{"compound": "orthorhombic BaYCuTe₃", "space_group": "Cmcm, No. 63", "system": "point defect Fe_Cu, at the allowed chemical potentials that minimize its formation energy", "method": "r²SCAN+rVV10 with HSE06 band edges", "defect formation energy ΔHD,q (q = +2, EF = EV) [eV]": 0.11, "defect formation energy ΔHD,q (q = +1, EF = EV) [eV]": 0.06, "defect formation energy ΔHD,q (q = 0, EF = EV) [eV]": 0.64}
{"compound": "trigonal V₅S₈ (pentavanadium octasulfide)", "space_group": "P312, No. 149", "method": "r²SCAN+rVV10", "E_exf [meV/Å^2]": 28.1, "exfoliation energy per atom [meV/atom]": 19, "single-layer electronic density of states at the Fermi energy [per eV per atom]": 0.21, "work function W of the 2D sheet [eV]": 6.15, "out-of-plane distance between a layer's outermost nuclei [Å]": 20.80}
{"compound": "tetragonal KNa₂O(OH)", "space_group": "I4mm, No. 107", "system": "point defect F_O, Wyckoff site 2a, (x, y, z) = (0, 0, 0.36), atomic chemical potentials minimizing the defect formation energy", "method": "r²SCAN with HSE06 band edges", "formation energy ΔEf with the Fermi level at the center of the bandgap [eV]": 0.03}
{"compound": "tetragonal AgZn₂AlTe₄", "space_group": "I4̄2m, No. 121", "system": "point defect Vac_Te", "method": "DD-RSH-CAM", "(2+/0) charge transition level above the VBM [eV]": 0.69, "(2+/0) charge transition level below the CBM [eV]": 1.82, "(0/1-) charge transition level above the VBM [eV]": 1.80, "(0/1-) charge transition level below the CBM [eV]": 0.70, "(1-/2-) charge transition level above the VBM [eV]": 1.84, "(1-/2-) charge transition level below the CBM [eV]": 0.66}
{"compound": "tetragonal ZrO₂ (zirconium(IV) oxide)", "space_group": "P4₂/nmc, No. 137", "system": "substitutional vanadium on the Zr site", "method": "DD-RSH-CAM", "luminescence band width at 300 K for capture of an electron by the defect with charge 0 [eV]": 0.85}
{"compound": "SrRu3O9", "space_group": "P21/m", "system": "(021) surface, ending in half a plane of O over O, O, Ru2O, 3 O, O, SrO, 2 Ru, SrO, O, 3 O, Ru2O, O, O, 2 O and O", "method": "r2SCAN", "work function φ [eV]": 5.81}
{"compound": "CuAlₓGa₁₋ₓTe₂ (x = 0.625)", "space_group": "I4̄2d, No. 122", "system": "configurationally random alloy", "method": "r²SCAN+rVV10", "ΔE_mix [meV/atom]": 0.5, "interaction parameter of mixing Ω_mix [eV per shared site]": 0.008, "density [g/cm³]": 5.57, "(V − V_Vegard)/V_Vegard [%]": 0.0}
{"compound": "orthorhombic ZnSO₄ (zinc(II) sulfate)", "space_group": "Cmcm, No. 63", "system": "(1 1 1) face, a half-occupied layer of Zn termination above O", "method": "r2SCAN", "change in distance of the outermost Zn atoms from the slab midplane on relaxation [Å]": -0.91}
{"compound": "U2PtC2", "space_group": "I4/mmm", "system": "(001) surface, ending in Pt over U and, on the other side, ending in U over C", "method": "r2SCAN", "average surface formation energy [J m-2]": 2.01, "average tensile surface stress (τ11 + τ22)/2 [N/m]": 2.9}
{"compound": "cubic Ag₃Sn₂Ge₃P₆", "space_group": "I4̄3m, No. 217", "system": "point defect Vac_Sn, at the allowed chemical potentials that minimize its formation energy", "method": "r²SCAN with HSE06 band edges", "remark": "further charges may be stable", "formation energy ΔEf with the Fermi level at the center of the bandgap [eV]": 0.80}
{"compound": "tetragonal ZnGa₂GeN₄(1 1 0) surface", "space_group": "I4̄2m, No. 121", "system": "N termination above 2 Ga, from the bulk band edges", "method": "r2SCAN", "E_vac − E_VBM [eV]": 6.16}
{"compound": "monoclinic PbTiO₃ (lead(II) titanate)", "space_group": "C2/c, No. 15", "system": "point defect N_O, 8f site at (0.1, 0.44, 0.92), most favorable growth conditions for the defect", "method": "r²SCAN with HSE06 band edges", "formation energy ΔEf with the Fermi level at the center of the bandgap [eV]": 2.65}
{"compound": "monoclinic AgIn(SO₄)₂", "space_group": "C2/m, No. 12", "system": "point defect Agᵢ", "method": "r²SCAN with HSE06 band edges", "(1+/1-) charge transition level above the VBM [eV]": 3.03, "(1+/1-) charge transition level below the CBM [eV]": 1.28}
{"compound": "hexagonal BaGeSi₃O₉", "space_group": "P6̄c2, No. 188", "system": "point defect Vac_O, Wyck. 6k, x/a = 0.41, y/b = 0.26, z/c = 0.25", "method": "HSE06", "remark": "further charges may be stable", "(2+/0) charge transition level above the VBM [eV]": 2.55, "(2+/0) charge transition level below the CBM [eV]": 3.45}
{"compound": "tetragonal Ba₄Zr₃O₁₀(1 0 2) surface", "space_group": "I4/mmm, No. 139", "system": "ZrO₂ termination above BaO, BaO, ZrO₂ and BaO, from the bulk band edges", "method": "r2SCAN", "E_vac − E_CBM [eV]": 0.96}
{"compound": "orthorhombic EuZrSe₃", "space_group": "Pnma, No. 62", "system": "isolated Nb solute atom", "method": "r2SCAN", "remark": "it replaces Zr", "ΔH_sol at saturation [eV]": 0.69, "volume difference relative to the pure host [Å³ per solute atom]": -5.0, "magnetic moment m of the solute [Bohr magnetons]": 0.7}
{"compound": "monoclinic CuCo(PO₄)₂(1 0 1̄) surface", "space_group": "P2₁/m, No. 11", "system": "3 O termination above Co", "method": "r2SCAN", "surface energy per unit area [J m-2]": 0.32}
{"compound": "Ge2O3", "space_group": "R-3", "system": "(0001) surface, ending in Ge over 3 O, from the bulk band edges", "method": "r²SCAN+rVV10", "E_vac − E_CBM [eV]": 2.50}
{"compound": "rhombohedral CoHfF₆(011̄2) surface", "space_group": "R3̄m, No. 166", "system": "a half-occupied layer of F termination above CoHfF₄", "method": "r²SCAN+U", "μ_loc (topmost Co atoms) [Bohr magnetons]": 2.62}
{"compound": "orthorhombic LaTa₃O₉", "space_group": "Pnma, No. 62", "system": "point defect La_Ta, crystallographic site 8d, x/a = 0.22, y/b = 0.0, z/c = 0.28", "method": "r²SCAN with HSE06 band edges", "(2+/2-) charge transition level above the VBM [eV]": 1.16, "(2+/2-) charge transition level below the CBM [eV]": 3.13}
{"compound": "rhombohedral ZnIrF₆(101̄1) surface", "space_group": "R3̄, No. 148", "system": "a half-occupied layer of Zn termination above F, from the bulk band edges", "method": "r2SCAN", "E_vac − E_VBM [eV]": 7.47}
{"compound": "zincblende gallium monophosphide", "space_group": "F4̄3m, No. 216", "system": "vacancy-assisted diffusion of substitutional La on Ga sites, q=-3", "method": "r2SCAN", "remark": "The r2SCAN search in 216 sites also met a path whose top is at only about 2.2 eV", "Em (3D) [eV]": 2.84}
{"compound": "hexagonal Dy₃AgGeS₇", "space_group": "P6₃, No. 173", "system": "point defect Hᵢ, at the allowed chemical potentials that minimize its formation energy", "method": "r²SCAN with HSE06 band edges", "formation energy ΔEf with the Fermi level at the center of the bandgap [eV]": 1.75}
{"compound": "double perovskite Ba₂ZnMoO₆", "system": "point defect Zn_Ba", "method": "r²SCAN with HSE06 band edges", "no. of unpaired e⁻ (charge +2)": 0.00, "no. of unpaired e⁻ (charge +1)": 1, "no. of unpaired e⁻ (charge 0)": 0.00}